* InAl₅Te₃Se₃, 2D sheet, isotropic in-plane strain of +4%: PBEsol (remark: doubtful) E_vac − E_CBM 4.05 eV